| crystal | system | theory | remark | XPS chemical shift ΔE_b of the In 3d level relative to its mean in the defect-free film [eV] |
|---|---|---|---|---|
| low-density non-crystalline InGaZnO₄ (mass density 5.24 g/cm³) | In atom (neighbours O at 2.08, 2.09, 2.21 and 2.31 Å; H at 1.80 Å; nearest metal Zn at 3.15 Å; 1.8 Å from the defect) at an O vacancy holding one H (charge +1; as H on metal; the missing O was bonded to 2 In and 2 Zn; nearest metals In at 2.2 Å, Zn at 2.3 Å, Zn at 3.2 Å, In at 3.3 Å and Ga at 3.5 Å) | LAK ΔSCF on r2SCAN geometries | not checked against measurements; a learned potential made the glass; includes a lasting rearrangement of the glass; without the cell's charged background, about 0.2 eV higher per unit of positive charge | 0.03 |